Relaxed structures from a DFT study of these cases:
- an O vacancy near the interface of amorphous SiO2 on amorphous InGaZnO4 (model 2)
- an O vacancy with added 2 H near the interface of amorphous SiO2 on amorphous InGaZnO4 (model 2)

They can include metastable forms and reference structures, such as a clean host or a free molecule. Learned potentials proposed many of the starting structures, and made any amorphous part.

A periodic cell (Ga20In20O149Si35Zn20, charge +2), relaxed in r2SCAN:
244
Lattice="11 0 0 0 11 0 0 0 26.7144" pbc="T T T"
In 10.98 9.054 0.028
In 8.357 5.756 0.109
O 1.329 6.934 0.093
O 3.558 9.099 0.123
Zn 8.979 1.098 0.206
O 6.988 1.407 0.154
Zn 10.674 3.394 0.617
O 7.236 3.923 0.577
O 6.678 6.891 0.746
O 6.781 9.458 0.892
Zn 5.878 0.146 0.995
O 9.737 10.507 0.983
Ga 2.533 10.53 1.08
Zn 2.809 7.662 1.22
O 9.8 7.731 1.213
Zn 2.325 2.575 1.72
Zn 0.025 6.262 1.653
O 4.2 0.045 1.802
O 9.492 2.343 1.797
O 3.915 6.251 1.752
O 1.488 9.11 1.784
O 0.938 4.13 2.006
O 1.576 0.849 2.096
O 9.142 5.316 2.132
In 8.524 9.158 2.188
Zn 10.499 0.697 2.452
In 7.898 3.414 2.622
In 5.741 6.615 2.607
O 3.39 3.335 3.083
In 2.775 5.306 3.248
O 1.168 6.729 3.193
O 6.54 1.994 3.329
O 7.564 7.62 3.399
Ga 4.508 10.221 3.462
O 8.892 10.75 3.513
Ga 1.564 8.52 3.612
O 6.787 5.055 3.662
O 3.482 8.698 3.685
O 6.31 10.149 3.731
Ga 8.554 5.98 3.801
In 0.104 3.561 3.855
Zn 4.764 2.385 4.015
Zn 1.878 0.722 4.14
O 0.175 1.58 4.248
Ga 7.301 0.644 4.371
O 9.198 4.039 4.447
O 4.433 6.239 4.418
O 3.777 0.599 4.454
O 0.841 9.934 4.59
Zn 6.873 8.692 5.05
Zn 10.02 0.06 5.132
O 1.581 4.639 5.145
Ga 5.761 5.188 5.367
O 9.457 6.536 5.388
Ga 3.743 7.72 5.468
O 8.569 1.319 5.575
O 1.821 7.791 5.594
O 4.652 3.643 5.681
O 6.656 6.821 5.963
O 4.983 9.049 5.967
In 0.426 6.317 6.141
O 8.249 9.564 6.138
O 6.083 0.972 6.153
Ga 2.829 3.62 6.201
O 2.48 1.801 6.391
In 4.205 0.108 6.497
In 8.979 3.158 6.471
O 7.154 4.386 6.493
Ga 1.035 9.463 6.468
Ga 8.183 6.016 6.764
O 10.951 10.964 6.888
O 4.072 6.626 7.012
O 10.955 3.044 7.13
Zn 7.724 0.277 7.214
Zn 6.063 2.718 7.175
Ga 0.884 1.464 7.335
O 2.614 9.889 7.295
Zn 5.681 7.735 7.448
O 10.817 8.302 7.488
Ga 8.994 8.8 7.608
O 9.505 5.16 7.858
O 7.898 2.103 8.033
O 2.76 4.134 7.979
O 1.194 6.157 8.116
O 8.031 7.27 8.22
Ga 3.12 5.977 8.416
Zn 0.337 4.393 8.525
O 4.356 0.613 8.578
O 8.284 10.006 8.829
Zn 3.258 2.455 8.89
O 5.404 3.067 8.973
O 5.416 8.715 9.011
O 1.491 1.519 9.075
In 3.555 9.639 9.136
Ga 0.657 7.74 9.237
Ga 8.788 6.044 9.53
O 2.615 7.647 9.608
Ga 8.227 2.557 9.757
O 4.468 5.793 9.784
O 7.771 4.447 9.896
Ga 5.852 4.534 9.955
O 9.708 1.5 10.112
O 0.365 9.446 10.129
Zn 9.7 10.543 10.071
O 10.328 6.868 10.192
In 5.18 1.205 10.431
Ga 0.421 2.083 10.445
O 0.303 3.918 10.431
In 6.948 8.821 10.367
O 3.602 2.524 10.846
O 7.848 6.941 11.017
O 3.46 10.567 10.996
O 7.143 1.966 11.14
Ga 3.755 7.064 11.17
O 5.991 10.489 11.363
O 8.638 9.645 11.563
In 1.537 10.207 11.683
Ga 3.747 3.94 11.902
O 5.645 4.503 11.87
O 5.373 7.817 11.877
O 0.837 1.204 11.988
Zn 10.92 4.8 12.027
In 9.632 7.879 12.131
O 3.059 5.656 12.212
O 2.785 8.306 12.308
In 7.458 0.242 12.576
Zn 7.01 3.275 12.718
In 6.72 6.32 12.747
In 4.394 9.652 12.769
O 10.861 6.414 12.899
Zn 1.462 7.294 13.287
O 0.374 9.125 13.292
O 8.149 4.675 13.418
O 6.059 1.868 13.521
O 2.956 3.402 13.475
O 10.509 3.545 13.597
O 2.424 10.693 13.707
O 8.939 0.778 13.776
In 1.161 2.135 13.775
O 8.196 7.508 13.761
O 5.657 10.502 14.187
In 3.376 5.195 14.385
O 5.293 6.219 14.388
Si 9.265 4.103 14.525
Si 1.169 9.993 14.45
Si 5.584 1.016 14.817
O 0.156 0.175 14.923
Si 9.517 0.032 15.062
O 2.128 6.651 15.131
O 8.991 9.516 15.158
O 4.123 1.467 15.339
O 8.38 3.018 15.347
Si 8.229 8.108 15.275
O 1.668 2.603 15.646
O 4.096 8.282 15.561
O 9.857 5.057 15.71
Si 5.352 7.252 15.676
O 6.668 8.143 15.735
O 1.565 9.112 15.737
O 6.607 1.226 16.061
Si 3.164 2.471 16.15
Si 2.587 7.917 16.077
O 3.908 4.025 16.175
O 9.167 0.765 16.449
O 8.964 7.302 16.446
Si 8.025 1.901 16.465
O 5.107 6.264 16.936
Si 9.43 5.884 17.051
Si 4.679 4.79 17.447
O 2.626 7.655 17.644
O 3.099 2.041 17.682
O 5.946 3.93 17.86
O 8.237 5.151 17.867
O 8.053 2.511 17.954
O 10.586 6.187 18.142
O 0.714 0.85 18.413
Si 7.438 3.895 18.5
O 3.653 4.889 18.66
Si 1.972 1.844 18.809
Si 2.61 7.984 19.235
O 9.86 9.826 19.247
O 1.349 3.252 19.288
O 3.019 9.515 19.518
Si 10.837 0.105 19.57
Si 10.868 6.592 19.7
O 1.148 7.572 19.753
O 2.864 1.159 19.975
O 3.668 7.081 20.04
O 7.389 3.903 20.111
Si 3.802 5.486 20.172
O 9.901 1.176 20.371
O 9.693 7.469 20.404
O 0.116 5.215 20.535
Si 2.55 10.684 20.545
Si 9.286 9.026 20.583
O 0.952 10.564 20.631
Si 1.238 4.052 20.69
O 5.254 5.228 20.758
O 7.694 9.068 20.942
O 2.647 4.782 21.045
Si 6.498 4.424 21.368
Si 9.373 0.611 21.806
O 0.962 2.937 21.832
O 9.811 10.002 21.832
O 7.752 0.548 21.916
O 3.189 10.608 21.998
O 5.89 3.2 22.241
Si 7.229 10.012 22.206
O 7.346 5.425 22.28
O 5.636 9.857 22.286
O 10.019 1.535 22.964
Si 4.415 10.607 23.015
Si 0.442 2.278 23.2
O 8.803 7.371 23.37
O 4.965 1.051 23.481
O 9.609 4.956 23.477
Si 8.246 5.852 23.543
Si 5.358 2.601 23.625
O 7.824 9.708 23.699
O 1.368 1.204 24.021
O 3.978 3.304 24.193
O 0.461 3.452 24.31
O 3.856 9.846 24.32
O 0.919 5.985 24.406
Si 8.852 8.644 24.366
Si 10.759 4.864 24.572
O 6.496 2.849 24.772
O 10.302 9.142 24.816
O 7.532 5.629 24.95
O 3.157 7.31 24.929
O 5.566 8.272 25.431
Si 3.994 8.638 25.352
Si 2.065 6.265 25.506
Si 1.188 1.22 25.64
Si 3.486 3.427 25.721
O 8.147 8.178 25.789
O 2.788 4.861 25.961
O 10.224 4.885 26.14
O 10.766 1.759 26.207
O 1.505 10.746 26.238
O 2.379 2.287 26.269
Si 6.384 2.877 26.39
Si 6.719 8.233 26.529
O 4.769 3.09 26.697

A periodic cell (Ga20H2In20O149Si35Zn20, charge +4), relaxed in r2SCAN:
246
Lattice="11 0 0 0 11 0 0 0 26.7144" pbc="T T T"
In 10.988 9.06 0.01
In 8.373 5.774 0.087
O 1.336 6.933 0.126
O 3.61 9.129 0.137
Zn 9.005 1.115 0.169
O 7.031 1.43 0.177
Zn 10.724 3.428 0.569
O 7.262 3.937 0.563
O 6.684 6.896 0.743
Zn 5.875 0.148 0.938
O 6.777 9.464 0.875
O 9.737 10.526 0.958
Ga 2.55 10.543 1.061
Zn 2.846 7.69 1.186
O 9.834 7.758 1.236
Zn 2.399 2.56 1.68
Zn 0.042 6.289 1.684
O 4.204 0.114 1.783
O 3.877 6.249 1.754
O 1.514 9.111 1.783
O 9.604 2.431 1.886
O 0.988 4.211 1.982
O 1.57 0.861 2.081
O 9.153 5.338 2.136
In 8.524 9.169 2.154
Zn 10.518 0.675 2.419
In 7.884 3.446 2.589
In 5.718 6.626 2.58
O 3.418 3.323 3.062
In 2.74 5.274 3.213
O 6.55 2.022 3.314
O 1.073 6.753 3.386
O 7.546 7.649 3.373
Ga 4.511 10.273 3.432
O 8.911 10.764 3.479
O 6.774 5.078 3.64
Ga 1.599 8.576 3.6
In 10.984 3.496 3.674
O 3.519 8.726 3.652
O 6.306 10.18 3.723
Ga 8.528 6.019 3.773
Zn 4.779 2.392 4.02
Zn 1.878 0.736 4.092
Ga 7.337 0.653 4.29
O 0.196 1.589 4.291
O 4.415 6.247 4.397
O 3.755 0.618 4.459
O 9.176 4.059 4.457
O 0.829 9.957 4.583
Zn 6.866 8.71 5.012
Zn 10.027 0.089 5.114
O 1.581 4.587 5.094
Ga 5.751 5.212 5.343
O 9.457 6.561 5.359
Ga 3.792 7.741 5.439
O 8.541 1.313 5.552
O 1.906 7.9 5.623
O 4.64 3.671 5.686
In 0.521 6.377 5.756
O 6.665 6.841 5.92
O 4.989 9.076 5.986
O 8.215 9.596 6.115
O 6.035 1.023 6.159
Ga 2.828 3.651 6.186
In 8.932 3.15 6.431
In 4.195 0.124 6.498
O 2.538 1.842 6.511
O 7.128 4.406 6.481
Ga 1.03 9.502 6.463
Ga 8.19 6.026 6.721
O 10.936 10.993 6.889
O 4.107 6.622 6.996
Zn 7.654 0.289 7.157
Zn 6.028 2.755 7.15
O 10.883 2.973 7.175
Ga 0.901 1.455 7.33
O 2.575 9.979 7.335
Zn 5.71 7.746 7.426
O 10.783 8.38 7.46
Ga 8.97 8.828 7.567
O 9.416 5.106 7.88
O 1.169 6.246 7.929
O 7.863 2.1 8.017
O 2.668 4.178 7.988
Zn 0.327 4.532 8.141
O 8.009 7.29 8.177
Ga 3.087 6.029 8.366
O 4.352 0.618 8.609
Zn 3.276 2.476 8.829
O 8.238 10.024 8.807
O 5.373 3.092 8.974
O 5.374 8.683 9.012
O 1.484 1.542 9.112
Ga 0.588 7.75 9.126
In 3.547 9.651 9.129
Ga 8.745 6.049 9.481
O 2.546 7.639 9.606
Ga 8.131 2.575 9.728
O 4.404 5.782 9.798
O 7.732 4.457 9.928
Ga 5.823 4.569 9.939
Zn 9.643 10.565 10.026
O 10.284 6.884 10.11
O 0.287 9.454 10.109
O 9.65 1.574 10.178
In 6.943 8.86 10.303
In 5.145 1.236 10.435
Ga 0.369 2.098 10.377
O 0.283 3.962 10.693
O 3.533 2.55 10.839
H 1.135 4.419 10.771
O 7.795 6.952 10.97
O 3.378 10.561 11.015
O 7.099 1.962 11.147
Ga 3.684 7.044 11.162
O 5.946 10.494 11.344
O 8.604 9.656 11.543
In 1.503 10.021 11.667
O 5.303 7.822 11.845
Ga 3.79 3.946 11.916
O 5.675 4.505 11.883
In 9.603 7.862 12.047
O 0.529 1.168 12.057
O 3.035 5.629 12.234
H 10.603 1.069 12.385
Zn 10.405 4.662 12.424
O 2.748 8.296 12.358
In 7.4 0.23 12.6
Zn 7.057 3.274 12.732
In 6.633 6.37 12.682
In 4.408 9.629 12.723
O 10.861 6.414 12.783
Zn 1.446 7.207 13.334
O 0.359 9.116 13.299
O 8.464 4.47 13.363
O 3.028 3.345 13.477
O 6.109 1.879 13.587
O 9.021 0.685 13.692
O 8.194 7.395 13.69
O 2.276 10.862 13.672
O 10.623 3.259 13.806
In 1.411 1.991 13.916
O 5.625 10.509 14.153
O 5.314 6.147 14.375
In 3.38 5.121 14.456
Si 1.132 9.993 14.46
Si 9.355 3.864 14.68
Si 5.554 1.004 14.843
O 0.121 0.131 15.016
O 2.141 6.61 15.145
O 9.008 9.412 15.068
Si 9.485 10.948 15.052
Si 8.256 7.997 15.211
O 4.08 1.446 15.337
O 8.304 2.903 15.42
O 4.137 8.225 15.512
Si 5.393 7.201 15.656
O 6.702 8.102 15.663
O 1.654 9.103 15.676
O 1.749 2.69 15.752
O 9.945 4.872 15.801
O 6.515 1.157 16.137
Si 2.637 7.891 16.069
O 4.012 3.994 16.216
Si 3.234 2.471 16.263
O 8.985 7.144 16.343
O 9.05 0.622 16.437
Si 7.947 1.786 16.554
O 5.185 6.243 16.935
Si 9.483 5.793 17.079
Si 4.754 4.787 17.495
O 2.682 7.668 17.633
O 3.188 2.002 17.773
O 5.999 3.908 17.918
O 8.312 5.05 17.904
O 8.04 2.405 18.027
O 10.615 6.21 18.144
O 0.753 0.862 18.438
Si 7.487 3.827 18.564
O 3.685 4.911 18.661
Si 2.01 1.842 18.872
Si 2.653 8 19.233
O 9.865 9.845 19.248
O 1.401 3.269 19.302
O 3.052 9.535 19.503
Si 10.86 0.105 19.585
Si 10.903 6.614 19.708
O 1.186 7.586 19.731
O 3.71 7.1 20.038
O 2.866 1.162 20.062
O 7.446 3.862 20.165
Si 3.839 5.505 20.18
O 9.939 1.19 20.386
O 9.728 7.488 20.409
O 0.153 5.235 20.535
Si 9.303 9.041 20.591
O 0.965 10.526 20.631
Si 2.561 10.662 20.571
Si 1.277 4.076 20.702
O 5.305 5.23 20.72
O 7.713 9.075 20.951
O 2.687 4.805 21.057
Si 6.525 4.43 21.382
Si 9.391 0.627 21.815
O 0.985 2.968 21.847
O 9.825 10.016 21.842
O 7.769 0.561 21.921
O 3.183 10.539 22.024
Si 7.245 10.025 22.21
O 5.892 3.224 22.252
O 7.359 5.452 22.278
O 5.653 9.867 22.293
O 10.036 1.553 22.974
Si 4.426 10.607 23.017
Si 0.457 2.299 23.203
O 8.826 7.385 23.375
O 4.949 1.067 23.457
O 9.624 4.969 23.469
Si 8.262 5.868 23.537
Si 5.358 2.607 23.621
O 7.83 9.72 23.71
O 1.384 1.222 24.024
O 3.987 3.319 24.2
O 0.473 3.465 24.327
O 0.932 6.006 24.418
Si 8.866 8.659 24.363
O 3.886 9.877 24.351
Si 10.773 4.883 24.562
O 6.503 2.833 24.771
O 10.313 9.168 24.812
O 7.542 5.635 24.941
O 3.153 7.334 24.966
O 5.581 8.257 25.416
Si 4.017 8.652 25.354
Si 2.071 6.272 25.525
Si 1.203 1.227 25.636
Si 3.503 3.441 25.724
O 8.173 8.179 25.799
O 2.797 4.868 25.977
O 10.234 4.911 26.134
O 10.783 1.769 26.223
O 1.512 10.75 26.236
O 2.395 2.293 26.281
Si 6.401 2.886 26.383
Si 6.73 8.232 26.514
O 4.787 3.097 26.704

A periodic cell (Ga20H2In20O149Si35Zn20, charge +4), relaxed in r2SCAN:
246
Lattice="11 0 0 0 11 0 0 0 26.7144" pbc="T T T"
In 10.977 9.043 0.002
In 8.39 5.773 0.104
O 1.342 6.907 0.114
O 3.585 9.107 0.129
Zn 9.01 1.091 0.177
O 7.035 1.421 0.178
Zn 10.721 3.404 0.573
O 7.268 3.93 0.58
O 6.706 6.892 0.759
Zn 5.875 0.147 0.945
O 6.765 9.452 0.899
O 9.734 10.5 0.978
Ga 2.54 10.515 1.06
Zn 2.838 7.661 1.188
O 9.812 7.719 1.205
Zn 2.391 2.54 1.674
Zn 0.048 6.271 1.671
O 4.203 0.069 1.79
O 3.898 6.242 1.764
O 1.502 9.086 1.787
O 9.602 2.402 1.895
O 0.998 4.152 1.976
O 1.569 0.836 2.082
O 9.173 5.308 2.159
In 8.52 9.142 2.167
Zn 10.51 0.65 2.436
In 7.89 3.42 2.604
In 5.737 6.599 2.592
O 3.434 3.305 3.044
In 2.749 5.251 3.213
O 6.558 1.992 3.336
O 1.105 6.704 3.328
O 7.567 7.617 3.401
Ga 4.506 10.231 3.436
O 8.9 10.738 3.505
Ga 1.574 8.517 3.606
In 10.995 3.462 3.677
O 6.79 5.053 3.658
O 3.49 8.701 3.697
Ga 8.556 5.984 3.801
O 6.297 10.147 3.764
Zn 4.774 2.364 4.009
Zn 1.867 0.669 4.084
Ga 7.33 0.629 4.334
O 0.201 1.551 4.307
O 4.419 6.215 4.413
O 3.747 0.588 4.461
O 9.198 4.027 4.486
O 0.825 9.902 4.603
Zn 6.877 8.672 5.041
Zn 10.028 0.047 5.134
O 1.584 4.538 5.106
Ga 5.755 5.178 5.351
O 9.47 6.528 5.397
Ga 3.759 7.694 5.457
O 8.557 1.291 5.595
O 1.852 7.81 5.643
O 4.641 3.627 5.688
In 0.502 6.251 5.905
O 6.658 6.807 5.962
O 4.982 9.019 6.002
O 8.237 9.553 6.146
O 6.05 0.973 6.171
Ga 2.823 3.609 6.203
In 4.211 0.043 6.472
In 8.981 3.132 6.479
O 7.126 4.363 6.487
Ga 1.023 9.425 6.487
O 2.559 1.793 6.585
Ga 8.188 5.988 6.744
O 10.939 10.928 6.908
O 4.074 6.593 7.02
Zn 6.035 2.738 7.124
Zn 7.678 0.26 7.18
O 10.918 2.936 7.271
O 2.579 9.922 7.335
Ga 0.894 1.392 7.374
Zn 5.676 7.709 7.453
O 10.788 8.338 7.577
Ga 8.964 8.796 7.619
O 9.414 5.044 7.877
O 2.744 4.105 8.007
O 1.158 6.136 7.988
O 7.825 2.081 8.062
O 8.029 7.243 8.211
Ga 3.071 5.957 8.387
Zn 0.309 4.421 8.479
O 4.38 0.559 8.582
Zn 3.259 2.321 8.712
O 8.184 9.985 8.838
O 5.323 3.061 8.992
O 5.336 8.657 9.038
O 1.52 1.375 9.166
Ga 0.573 7.617 9.198
In 3.509 9.626 9.156
Ga 8.729 5.998 9.502
O 2.511 7.623 9.634
Ga 8.244 2.587 9.741
O 4.392 5.771 9.807
O 7.703 4.436 9.923
Ga 5.805 4.558 9.941
O 9.687 1.476 10.122
Zn 9.555 10.52 10.095
In 5.45 1.22 10.203
O 10.341 6.617 10.184
Ga 0.376 2.084 10.364
O 0.401 3.89 10.418
In 6.86 8.814 10.387
O 0.064 9.213 10.366
O 3.649 2.36 10.924
O 7.824 6.953 10.989
O 3.26 10.586 11.001
O 7.205 1.96 11.153
Ga 3.699 7.043 11.192
H 3.158 1.623 11.335
O 5.882 10.528 11.355
O 8.503 9.659 11.6
In 1.451 9.958 11.707
O 5.586 4.435 11.846
Ga 3.753 3.932 11.947
Zn 10.966 4.927 11.898
O 5.325 7.827 11.883
In 9.62 7.897 12.027
O 0.532 1.201 12.111
O 3.035 5.621 12.242
H 10.588 1.056 12.389
O 2.746 8.265 12.362
In 7.372 0.216 12.657
Zn 7.019 3.294 12.713
In 6.726 6.37 12.761
In 4.332 9.696 12.771
O 10.844 6.468 12.876
O 8.131 4.737 13.355
Zn 1.4 7.316 13.447
O 0.379 9.155 13.418
O 6.077 1.894 13.535
O 2.892 3.369 13.461
O 9.105 0.769 13.586
O 10.483 3.611 13.558
O 8.233 7.551 13.717
O 2.446 10.737 13.658
In 1.077 2.279 13.945
O 5.667 10.545 14.169
In 3.361 5.192 14.43
O 5.293 6.213 14.373
Si 9.233 4.179 14.486
Si 1.238 10.064 14.499
Si 5.576 1.057 14.837
O 0.216 0.268 14.927
Si 9.558 0.093 14.985
O 8.962 9.607 15.09
O 8.329 3.059 15.241
O 2.147 6.685 15.192
Si 8.268 8.158 15.23
O 4.105 1.501 15.334
O 4.137 8.303 15.529
O 9.825 5.099 15.685
Si 5.385 7.264 15.656
O 6.705 8.149 15.68
O 1.705 2.743 15.759
O 1.66 9.197 15.778
O 6.606 1.274 16.068
Si 2.649 7.966 16.121
Si 3.209 2.51 16.222
O 3.968 4.048 16.184
O 9.18 0.865 16.33
Si 8.026 1.982 16.424
O 9.043 7.383 16.394
O 5.146 6.297 16.925
Si 9.445 5.954 17.037
Si 4.721 4.835 17.471
O 3.163 2.031 17.729
O 2.716 7.706 17.675
O 8.229 5.25 17.843
O 8.123 2.611 17.893
O 5.98 3.964 17.873
O 10.612 6.222 18.117
O 0.756 0.856 18.422
Si 7.482 3.967 18.497
O 3.669 4.935 18.655
Si 2.006 1.849 18.845
O 9.886 9.841 19.235
O 1.382 3.266 19.286
Si 2.656 8.01 19.278
Si 10.863 0.114 19.578
O 3.06 9.538 19.569
Si 10.895 6.614 19.687
O 1.179 7.587 19.737
O 2.884 1.178 20.023
O 7.45 3.943 20.103
O 3.7 7.095 20.082
Si 3.822 5.496 20.189
O 9.92 1.189 20.364
O 9.715 7.484 20.385
O 0.135 5.23 20.508
Si 9.3 9.039 20.57
O 0.968 10.573 20.646
Si 2.566 10.702 20.59
Si 1.254 4.067 20.688
O 5.279 5.204 20.74
O 7.706 9.074 20.921
O 2.664 4.79 21.05
Si 6.536 4.433 21.365
Si 9.377 0.622 21.794
O 0.961 2.959 21.833
O 9.816 10.012 21.822
O 7.756 0.555 21.895
O 3.183 10.634 22.05
O 5.949 3.197 22.236
Si 7.231 10.019 22.18
O 7.353 5.452 22.282
O 5.637 9.862 22.258
O 10.019 1.542 22.959
Si 4.443 10.617 23.023
Si 0.441 2.285 23.192
O 8.823 7.384 23.376
O 5.017 1.05 23.493
O 9.615 4.964 23.473
Si 8.258 5.869 23.543
Si 5.407 2.601 23.617
O 7.813 9.715 23.682
O 1.368 1.206 24.013
O 4.022 3.303 24.183
O 0.458 3.446 24.321
O 3.899 9.86 24.341
O 0.93 5.984 24.411
Si 8.85 8.668 24.354
Si 10.767 4.867 24.562
O 6.54 2.85 24.774
O 10.296 9.184 24.806
O 3.15 7.319 24.946
O 7.549 5.647 24.957
Si 4.01 8.636 25.349
O 5.571 8.236 25.436
Si 2.076 6.251 25.51
Si 1.201 1.211 25.627
Si 3.517 3.419 25.704
O 8.158 8.207 25.793
O 2.81 4.848 25.953
O 10.236 4.891 26.138
O 10.783 1.749 26.225
O 1.506 10.734 26.232
O 2.405 2.273 26.259
Si 6.416 2.883 26.385
Si 6.727 8.227 26.526
O 4.798 3.079 26.692

A periodic cell (Ga20H2In20O149Si35Zn20, charge +4), relaxed in r2SCAN:
246
Lattice="11 0 0 0 11 0 0 0 26.7144" pbc="T T T"
In 10.994 8.971 0
O 7.02 1.325 0.08
In 8.359 5.717 0.112
O 1.33 6.923 0.12
O 3.568 9.111 0.134
Zn 10.676 3.376 0.648
O 7.314 3.818 0.573
O 6.676 6.842 0.758
O 9.639 10.453 0.835
Zn 5.832 0.097 0.915
O 6.719 9.404 0.901
Ga 2.519 10.523 1.082
Zn 2.831 7.667 1.218
O 9.823 7.718 1.242
Zn 2.352 2.575 1.716
Zn 0.038 6.246 1.698
O 4.168 0.099 1.799
O 3.9 6.249 1.778
O 1.489 9.111 1.799
O 1.003 4.175 2.015
O 1.462 0.868 2.123
O 9.766 2.455 2.147
O 9.14 5.311 2.148
In 8.496 9.128 2.149
Zn 10.426 0.595 2.236
In 7.937 3.425 2.642
In 5.738 6.606 2.618
O 3.433 3.318 3.065
In 2.754 5.278 3.246
O 6.573 2.02 3.336
O 1.134 6.735 3.285
O 7.576 7.626 3.403
O 8.975 10.759 3.432
Ga 4.54 10.254 3.451
Ga 1.591 8.521 3.624
In 0.034 3.439 3.742
O 6.814 5.064 3.675
O 3.517 8.728 3.678
O 6.349 10.186 3.729
Ga 8.579 5.992 3.826
Zn 1.88 0.635 4.04
Zn 4.787 2.398 4.027
Ga 7.339 0.675 4.359
O 4.461 6.248 4.427
O 3.774 0.604 4.474
O 9.221 4.078 4.493
O 0.826 9.94 4.574
O 0.511 1.751 4.787
Zn 6.917 8.704 5.04
O 1.662 4.664 5.148
Zn 9.96 10.863 5.15
Ga 5.816 5.219 5.368
O 9.494 6.56 5.414
O 8.641 1.313 5.545
Ga 3.794 7.729 5.463
O 1.885 7.858 5.607
O 4.726 3.676 5.701
In 0.512 6.326 6.013
O 6.711 6.845 5.964
O 5.04 9.054 5.972
O 8.352 9.594 6.075
O 6.126 0.995 6.159
Ga 2.92 3.753 6.221
In 4.27 0.077 6.485
In 8.966 3.182 6.464
O 7.179 4.421 6.537
Ga 1.077 9.5 6.482
O 2.677 1.926 6.612
Ga 0.824 1.641 6.708
Ga 8.231 6.05 6.797
O 0.009 0.01 6.884
O 4.107 6.64 7.025
Zn 7.758 0.313 7.211
Zn 6.069 2.755 7.189
O 10.911 3.132 7.198
O 2.65 9.929 7.326
Zn 5.73 7.728 7.457
O 10.836 8.372 7.478
Ga 9.018 8.832 7.597
O 7.893 2.136 8.043
O 2.765 4.187 8.03
O 9.481 5.213 7.963
O 1.197 6.231 8.054
O 8.025 7.339 8.235
Ga 3.116 6.024 8.424
Zn 0.336 4.504 8.518
O 4.383 0.588 8.575
Zn 3.269 2.351 8.63
O 8.293 10.062 8.788
H 1.325 0.513 8.989
O 1.389 1.483 9.02
O 5.345 3.046 9.024
O 5.446 8.703 9.024
Ga 0.662 7.807 9.187
In 3.594 9.605 9.155
Ga 8.794 6.099 9.558
O 2.621 7.661 9.61
Ga 8.206 2.594 9.771
O 4.454 5.79 9.814
O 7.744 4.468 9.918
Ga 5.853 4.552 9.95
O 0.482 9.624 9.993
Zn 9.7 10.542 10.055
O 9.652 1.512 10.218
O 10.323 7.018 10.188
In 5.253 1.176 10.366
Ga 0.33 2.139 10.44
O 0.321 3.956 10.414
In 6.974 8.81 10.376
O 3.501 2.494 10.839
O 7.849 6.932 11.043
O 3.475 10.633 10.986
O 7.109 1.973 11.136
Ga 3.762 7.08 11.181
H 2.822 1.942 11.298
O 6.005 10.472 11.363
O 8.661 9.645 11.539
In 1.556 10.189 11.693
O 1.103 1.337 11.898
Ga 3.732 4.026 11.899
O 5.591 4.457 11.857
O 5.376 7.815 11.893
Zn 10.93 4.789 12.05
O 3.016 5.704 12.226
In 9.631 7.884 12.181
O 2.785 8.346 12.284
In 7.452 0.237 12.593
Zn 6.978 3.268 12.75
In 6.716 6.324 12.781
In 4.407 9.657 12.784
O 10.877 6.412 12.892
Zn 1.499 7.266 13.274
O 0.364 9.138 13.256
O 2.933 3.398 13.417
O 8.126 4.676 13.401
O 6.038 1.847 13.519
O 10.476 3.533 13.587
O 8.975 0.782 13.734
O 2.414 10.693 13.695
In 1.11 2.134 13.813
O 8.196 7.509 13.773
O 5.671 10.492 14.195
In 3.356 5.143 14.445
O 5.273 6.191 14.388
Si 1.162 9.985 14.44
Si 9.235 4.108 14.527
Si 5.574 1.006 14.833
O 0.158 0.186 14.897
Si 9.511 0.042 15.048
O 2.121 6.635 15.12
O 8.97 9.531 15.136
O 4.104 1.449 15.337
O 8.343 3.015 15.322
Si 8.221 8.114 15.29
O 4.082 8.267 15.543
O 1.682 2.654 15.64
O 9.829 5.064 15.7
Si 5.336 7.234 15.678
O 6.656 8.121 15.729
O 1.546 9.089 15.71
O 6.599 1.225 16.067
Si 2.576 7.903 16.076
Si 3.161 2.446 16.179
O 3.917 3.991 16.195
O 9.168 0.785 16.424
O 8.978 7.32 16.45
Si 8.015 1.91 16.469
O 5.08 6.249 16.933
Si 9.42 5.89 17.057
Si 4.677 4.776 17.471
O 2.61 7.651 17.639
O 3.07 1.994 17.695
O 8.067 2.525 17.95
O 5.947 3.918 17.868
O 8.215 5.164 17.857
O 10.578 6.171 18.146
O 0.688 0.835 18.432
Si 7.439 3.902 18.508
O 3.643 4.866 18.674
Si 1.948 1.821 18.836
Si 2.595 7.973 19.237
O 1.338 3.236 19.305
O 9.831 9.815 19.264
O 3.001 9.504 19.52
Si 10.814 0.086 19.591
Si 10.855 6.579 19.708
O 1.132 7.56 19.752
O 2.84 1.141 20.003
O 3.654 7.067 20.034
O 7.391 3.907 20.115
Si 3.789 5.474 20.185
O 9.886 1.162 20.399
O 9.677 7.451 20.412
O 0.103 5.203 20.544
Si 9.266 9.005 20.597
O 0.929 10.539 20.647
Si 2.527 10.66 20.559
Si 1.226 4.043 20.702
O 5.247 5.226 20.765
O 7.675 9.043 20.964
O 2.636 4.769 21.06
Si 6.489 4.417 21.369
Si 9.353 0.588 21.826
O 7.732 0.529 21.946
O 0.94 2.934 21.856
O 9.787 9.978 21.854
O 3.16 10.573 22.015
O 5.873 3.187 22.231
Si 7.207 9.99 22.219
O 7.338 5.401 22.299
O 5.616 9.831 22.301
O 10 1.505 22.997
Si 4.397 10.591 23.016
Si 0.424 2.257 23.208
O 8.796 7.343 23.395
O 4.946 1.037 23.477
O 9.599 4.926 23.512
Si 5.349 2.583 23.61
Si 8.235 5.824 23.559
O 7.794 9.688 23.726
O 1.347 1.181 24.043
O 3.977 3.284 24.21
O 3.853 9.847 24.344
O 0.443 3.408 24.351
O 0.914 5.947 24.445
Si 8.829 8.623 24.373
Si 10.753 4.829 24.598
O 6.506 2.822 24.751
O 10.272 9.158 24.82
O 7.517 5.603 24.97
O 3.13 7.306 24.954
O 5.546 8.218 25.433
Si 3.985 8.627 25.355
Si 2.067 6.237 25.531
Si 1.166 1.216 25.652
Si 3.499 3.406 25.737
O 8.14 8.156 25.813
O 2.81 4.844 25.995
O 10.715 1.725 26.243
O 10.225 4.847 26.174
O 2.358 2.28 26.302
O 1.472 10.748 26.275
Si 6.411 2.825 26.365
Zn 8.933 0.884 26.519
Si 6.697 8.177 26.527
O 4.797 3.037 26.699
